First-principles data

TiI2 adsorbed on Si-terminated C49-TiSi2(021) (axes a < c < b) by rev-vdW-DF2 -> shortest bond from adsorbate Ti to surface Si 2.50 Å, shortest bond from adsorbate Ti to surface Ti 2.93 Å, shortest bond from adsorbate I to surface Ti 3.11 Å, shortest bond from adsorbate I to surface Si 3.06 Å, longest Ti-I bond length within the adsorbate 2.85 Å